Computed values

Q: What does r2SCAN+rVV10 give for the reaction SiHCl2* → SiHCl* + Cl* (decomposition of an adsorbed fragment; the group's Cl moves to a surface Ge atom that is bonded to its site, and its Si atom bonds to a surface Ge atom that is bonded to its site) at neighbouring atoms of two dimers in one row (Ge-SiHCl2 and Ge-H) on otherwise unpassivated Ge(001)-(2×1) (surface supercell of 2.56 nm²) (remark: the reference surface relaxed to a lower form)?
A: The transition-state interatomic distance of the Cl–Ge bond made in the reaction is 2.37 angstrom, the transition-state interatomic distance of the Si–Ge bond made in the reaction is 2.58 angstrom, the R(Si-Cl) in the transition-state geometry, bond broken is 2.48 angstrom and the lower-bound estimate of the transition structure's imaginary frequency is 92 1/cm.

Task: estimate the LAK on r2SCAN geometries result for a Ga atom (bonded to 4 O at 1.79 to 1.88 Å) (the higher in coupling of 2 such) in amorphous Ga-Zn-O with Ga:Zn = 1:5 (no defects, quench #5) (remark: such values missed their lab check; a learned potential made the glass).
Answer: ⁷¹Ga quadrupole coupling C_Q (eQV_zz/h) 16.3 MHz

Task: estimate the r2SCAN+rVV10 result for a SnSSe/PtSe$_{2}$ stack with the upper layer slid 5/12 of the long diagonal away from AbC CbA stacking, SnSSe uppermost in Se-Sn-S order from the bottom (strain-matched to a common lattice, stacking letters run upward with anion sites capitalized, AbC AcB falls at 1/3) (remark: not checked against measurements).
Answer: total energy relative to the AbC AcB stacking 8.15 meV per unit cell, vertical distance between the nearest atomic planes of adjacent layers 3.202 angstrom and potential step (top vacuum minus bottom vacuum) -147.7 mV

Q: What does PBEsol on r2SCAN geometries give for Ge$_{N}$ in cubic ZrN [Fm$\bar{3}$m] (chemical-potential range limited by precipitation of the pure elements or by vacancies forming spontaneously, without other compounds as competing phases) (remark: not checked against measurements)?
A: The solution energy of Ge under Zr-rich conditions, relative to bulk Ge is 2.65 eV and the solution energy of Ge under N-rich conditions, relative to bulk Ge is 5.62 eV.

Task: estimate the B3LYP-D4/C-PCM result for the first intermediate in the aqueous cleavage of the B-O bond of B(OH)F-OSi(OH)3 (a cluster model of borosilicate glass) by HF with HCl (3 further explicit waters, etchant at 1 mol/L, its parts already together, associative path; at this point: adduct).
Answer: interatomic distance r(B-O) for the bond to the departing group 1.438 angstrom

Q: What does r2SCAN+rVV10 on rescaled r2SCAN geometries give for I trapped at a vacancy of Si in TiSi [Pnma] (remark: not checked against measurements; the lowest interstitial has a host atom off its site, which may take a high barrier to reach; in the undisturbed crystal it would dissolve less, bind to vacancies much more strongly and perhaps move faster; the small cell strains the interstitial, raising its energy)?
A: The base-10 logarithm of the number of vacancies per host atom needed to bind half of the iodine atoms at 100 °C is -91.6, the base-10 logarithm of the number of vacancies per host atom needed to bind half of the iodine atoms at 400 °C is -50.7 and the base-10 logarithm of the number of vacancies per host atom needed to bind half of the iodine atoms at 800 °C is -31.7.

Task: estimate the harmonic transition-state theory on optB88-vdW//rev-vdW-DF2 result for N(CH$_{3}$)$_{2}$(ads) → CH$_{3}$NCH$_{2}$(ads) + H(ads) on Al/Cu-terminated θ-CuAl$_{2}$(101) (remark: the same calculation in rev-vdW-DF2 missed its lab check on barriers).
Answer: log10 of the rate constant of the forward reaction in s⁻¹ at 200 °C -1.4, log10 of the rate constant of the forward reaction in s⁻¹ at 300 °C 1.2, log10 of the rate constant of the forward reaction in s⁻¹ at 400 °C 3.0 and base-10 logarithm of the per-site reverse rate constant in s⁻¹ at 300 °C and unit coverages 4.5

Task: estimate the transition-state theory on HSE06-D3(BJ)//r2SCAN+rVV10 result for the etch step (*N)2(*NH)ZrF + HF(g) → (*N)2ZrF2···*NH2 (HF adding across the Zr-N back bond (to *NH); Zr in place of the reacting Si atom; the site also has a dative bond to *NH) on β-Si3N4(0001) with 6.0 NH2 and 6.0 NH per nm² (1.50 nm² cell) (remark: r2SCAN+rVV10 missed its lab check on barriers).
Answer: log10 of the reaction rate per free site in s⁻¹ from the gas phase at 1 Torr and 250 °C 2.9, log10 of the reaction rate per free site in s⁻¹ from the gas phase at 1 Torr and 600 °C 3.0, common logarithm of the rate coefficient in s⁻¹ for crossing the barrier from the adsorbed state at 25 °C 1.5, common logarithm of the rate coefficient in s⁻¹ for crossing the barrier from the adsorbed state at 250 °C 6.5 and common logarithm of the rate coefficient in s⁻¹ for crossing the barrier from the adsorbed state at 600 °C 9.3

Q: What does RPBE//r2SCAN+rVV10 give for the reaction Si-H* + Si(OEt)4 → Si-OEt* + SiH(OEt)3 (ligand's swap with surface hydrogen) on H-terminated Si(100)-(2×1) with one H per dimer atom (simulation cell of area 1.18 nm²) (remark: not checked against measurements)?
A: The reactant adsorption energy (negative if bound) is 0.36 eV, the reaction energy from separated reactants to separated products is 0.30 eV, the energy of the separated products relative to the separated reactants for the best site identified is 0.32 eV, the pre-desorption reaction energy E$_{rxn}$ (vs. separated reactants) is 0.68 eV and the ΔE$_{des}$ (gaseous product) is -0.39 eV.

Task: estimate the r2SCAN+rVV10//rev-vdW-DF2 result for the reaction Mo(N(CH3)2)4(NH3)* → Mo(N(CH3)2)4* + NH3* on Mo/N-terminated β-Mo2N(001) (remark: this method puts whole depositions too far uphill; may include the slab's own magnetism; the program warned about an electronic state).
Answer: reaction energy at infinite separation of the adsorbed species -0.92 eV

Q: What does r2SCAN-D4/SMD//B3LYP-D4 give for the reaction of the F⁻ anion with the silicon nitride model compound SiF$_{3}$-N(SiH$_{3}$)$_{2}$ to break the Si–N bond under aqueous conditions (2 additional explicit H₂O, etchant at 1 mol L⁻¹, associative reaction path) (remark: this method missed its lab check; no saddle was found, so a constrained structure stands in for it)?
A: The free energy of the Si–F bond-forming transition state TS1 relative to the isolated reactants at 25 °C is 28.0 kJ mol⁻¹.

Task: estimate the rev-vdW-DF2 result for a bilayer of H-WSeTe (Se-W-Te from the bottom) on H-WSeTe (Te-W-Se from the bottom) sliding from AbA BcB to AbA CaC stacking (sites lettered from the bottom, anions in capitals) (remark: not checked against measurements; sensitive to the choice of valence shells).
Answer: line energy of a shear domain wall in the Frenkel-Kontorova model 0.981 eV/nm, tensile domain wall energy (Frenkel-Kontorova model) 1.518 eV/nm and tensile soliton width (Frenkel-Kontorova model) 5.83 nm

Task: estimate the G0W0@ωB97X-D3(BJ)//ωB97X-D3(BJ) result for gaseous cod (name: 1,5-cyclooctadiene).
Answer: electron binding energy of occupied level 13, numbered downward from the highest with degenerate levels taken together 17.9 eV and electron binding energy of occupied level 14, numbered downward from the highest with degenerate levels taken together 19.6 eV

Q: What does DFT-LDA give for perovskite (BaZrO$_{3}$)_8 containing 2 substitutional Hf at Zr positions (one quasi-random cell, stress-free, space group Cmcm, pseudocubic axes a ≤ b ≤ c, single domain at 0 K and fixed strain) (remark: the same calculation in r2SCAN+rVV10 missed its lab check; its symmetry isn't settled)?
A: The lowest principal static k-value is 42.9, the second-largest eigenvalue of the total (electronic + ionic) dielectric tensor is 47.6 and the ε$_{static}$ (largest eigenvalue) is 49.4.

Q: What does r²SCAN give for Te_Sb substitutional defect at a 30° Shockley partial with Al core in cubic AlSb [F$\bar{4}$3m] (Burgers vector 1/6⟨112⟩, line along ⟨110⟩, glide plane (111), core structure: glide set, with its core atoms paired along the line, one defect per 17.5 Å of line) (remark: this method missed its lab check in Si; includes the potential of a charged line, which depends on the cell)?
A: The binding energy to the dislocation in charge state +1 (positive = attractive) is 0.34 eV.

Q: What does HSE give for near-interfacial Li_i defect in an a-SiO$_{2}$/a-InGaZnO$_{4}$ stack (0.7 Å into the amorphous SiO2 from interface 2, bonded to 3 O at charge +1, Fermi level at the VBM of amorphous InGaZnO4, against bcc Li) (remark: one site in one model; a hybrid's energy for a metal is a doubtful reference; not checked against measurements)?
A: The formation energy of the defect with charge q = +1 is -4.92 eV.

Q: What does r2SCAN+rVV10 give for polar orthorhombic (Pca21) ZrO2 ((011) film at +2% biaxial strain, uniform polarization reversal with the polar and spacer layers swapping roles)?
A: The volume per cation at the transition state is 34.82 Å3 and the calculated energy band gap (at the transition state) is 4.73 eV.

Q: What does HSE give for the O interstitial at the SiO$_{2}$/Si$_{0.75}$Ge$_{0.25}$(001) interface (Si$_{0.75}$Ge$_{0.25}$ strained to Si) (1.9 Å into the amorphous SiO2 from interface 1, bonded to 1 Ge + 2 Si at charge +1, bonded to 2 Si at charge -2, Fermi level at the VBM of Si0.75Ge0.25, against O2 molecules) (remark: one site in one model; its depth differs with its charge; not checked against measurements)?
A: The formation energy of the defect with charge q = +1 is -2.74 eV.

Q: What does r2SCAN-D4/SMD//B3LYP-D4 give for Ge–O bond cleavage in Ge(OH)F$_{2}$-OSiH$_{3}$ (a cluster model of SiGe oxide) by aqueous HF$_{2}$⁻ (3 additional explicit H₂O, etchant at 1 mol L⁻¹, associative reaction path) (remark: this method missed its lab check)?
A: The product-complex free energy at 25 °C, referenced to the free reactants is -64.0 kJ mol⁻¹.

Task: estimate the RPBE ΔSCF on r2SCAN+rVV10 geometries result for an O atom (bonded to 3 Ta of the surface) of reacted NO (split into N (on Ta) and O (on Ta)) on clean Ta(110) (surface coverage 0.81 nm⁻²) (remark: other products may be lower).
Answer: E$_{B}$(O 1s) (E$_{F}$ = 0, calibrated to one experimental line) 530.62 eV

Q: What does DD-PBE0 on r2SCAN geometries give for tin interstitial in amorphous Zr$_{2}$Al$_{2}$O$_{7}$ (q = +2, midgap Fermi level, mean over the most stable site in each supercell) (remark: not checked against measurements; a learned potential made the glass)?
A: The solution energy relative to an isolated Sn atom is -2.27 eV.

Q: What does RPBE on r2SCAN geometries give for Si$_{Ta}$ in hexagonal TaN [P$\bar{6}$2m] (lowest-energy inequivalent site) (remark: not checked against measurements; may not be converged with the cell's size)?
A: The solution energy of Si relative to bulk Si and bulk Ta is 2.63 eV.

Q: What does BEEF-vdW on rescaled rev-vdW-DF2 geometries give for F penetration into CoSi$_{2}$(110) (Co/Si termination) (4.9 fluorine adatoms per square nanometer (4 per cell), all left on the surface but the most weakly bound, which moves from its best surface site to its best buried site no deeper than 2.15 Å) (remark: not checked against measurements)?
A: The overall electronic energy barrier (w/o ZPVE) is 4.18 eV.

Task: estimate the r2SCAN-D4//ωB97X-D3(BJ) result for the reactant complex of the gas-phase abstraction Co(tmeda)Cl2 + Cl → Co(CH3N(CH3)CH2CHN(CH3)CH3)Cl2 + HCl (triplet; tmeda: tetramethylethylenediamine) (remark: not checked against measurements).
Answer: ΔH(298 K) relative to separated reactants -163.7 kJ mol⁻¹

Task: estimate the r²SCAN result for an In atom (bonded to 6 O; 3.92 Å from the defect) at an O vacancy holding two H (charge 0; as two H on metals; the missing O was bonded to 4 Zn; nearest metals Zn at 1.9 Å, Zn at 1.9 Å, Zn at 1.9 Å, Zn at 2.2 Å and Ga at 3.5 Å) in In-Ga-Zn oxide (amorphous, 5:1:6 metal atomic ratio) (remark: not checked against measurements; a learned potential made the glass; with the core hole its sign may differ).
Answer: In 1s binding energy shift in the initial-state approximation, relative to the In mean in the pristine film 0.21 eV and initial-state In 1s core-level shift (CLS) from the same atom's binding energy in the pristine structure -0.23 eV

Q: What does HSE give for Sn on Ga's site next to a vacancy of In in InGaZnO4 [P2/m] (with its cations ordered, on the In site with 6 O neighbours at a mean 2.19 Å, net spin 2 μB at charge +2 and 1 μB at charge +1) (remark: the same atoms are lower as another defect; from an extrapolated curve; such barriers missed their lab check, and real ones can be far lower)?
A: The classical e⁻ capture barrier (CCD curve crossing, q$_{initial}$ = +2) is 0.30 eV, the electron capture barrier from Marcus theory (initial charge state +2) is 0.38 eV, the classical barrier for hole capture at charge state +1 (configuration-coordinate diagram) is 0.05 eV and the hole capture barrier from Marcus theory (initial charge state +1) is 0.06 eV.

Q: What does r2SCAN+rVV10 give for polar o-Hf$_{0.5}$Zr$_{0.5}$O$_{2}$ with 12.5% of the cations replaced by Ce (ε = 0% (biaxial), (001) film, Hf$_{14}$Zr$_{14}$Ce$_{4}$O$_{64}$ SQS supercell, uniform P reversal along the tetragonal-mediated path) (remark: this method missed its lab check; real films switch at far lower fields)?
A: The intrinsic coercive field from the maximum slope of the switching path, forward is 10.2 MV/cm and the intrinsic coercive field from the maximum slope of the switching path, backward is 9.6 MV/cm.

Task: estimate the LAK on r2SCAN geometries result for an O atom (bonded to 3 In and 1 Ga at 2.11 to 2.23 Å) in In-Ga-Zn oxide (amorphous, 3:2:1 metal atomic ratio) (no defects, quench #7) (remark: such values missed their lab check; a learned potential made the glass).
Answer: ¹⁷O C_Q -2.85 MHz

Q: What does r²SCAN give for Ca on Al's site next to a vacancy of O in alpha-Al2O3 [R-3c] (charge +1, atom: Al with 5 O at 1.74 to 1.96 Å, 2.1 Å from the defect)?
A: The ground-state partial charge on aluminum from Bader analysis is 2.48 e and the shift in the QTAIM atomic charge of Al from its value in the defect-free crystal is -0.03 e.

Q: What does HSE06-D3(BJ)//r2SCAN+rVV10 give for the reaction O-H* + Ti(NEt2)4 → O-Ti(NEt2)3* + HNEt2 (first ligand exchange) on hydroxylated anatase TiO$_{2}$(001) with 4.7 terminal OH/nm² (surface supercell of 1.28 nm²) (remark: r2SCAN+rVV10 missed its lab check on barriers; a barrierless path may exist; a higher saddle may lie on the way; a lower path may exist; crowded by its periodic images; no saddle was found)?
A: The activation barrier relative to the start of the reaction pathway is 0.49 eV and the effective energy barrier including the desorption step (largest climb from any state to any later state) is 0.49 eV.

Q: What does DD-RSH-CAM give for Gd on Al's site in YAl3N4 [Cm] (an ordered alloy, on the 2a site with 4 N neighbours at a mean 1.96 Å) (remark: this charge state isn't settled)?
A: The shortest Gd–N bond length, q = +1 is 2.23 angstrom, the distance of the Gd atom from the lattice site, charge +1 is 0.07 angstrom, the shortest Gd–N bond length, q = 0 is 2.24 angstrom and the distance of the Gd atom from the lattice site, charge 0 is 0.08 angstrom.

Task: estimate the RPBE on rescaled r2SCAN geometries result for a freestanding 1.14 nm (001) film of tetragonal TaP [I4$_{1}$md] (asymmetric slab of 8 atomic layers, ordered H adlayer (9 atoms/nm²) on the Ta-terminated top surface) (remark: this method missed its lab check on elements' work functions).
Answer: mean work function φ (upper and lower surfaces) 5.16 eV